Simulation summary

## CaGeN2(110)/trigonal Pr2O3(0001)
r2SCAN+rVV10 results
work of separation per unit area: 1.42 J/m2
closest atomic contact across the interface: 1.91 Å
interface dipole (ID): -0.292 eV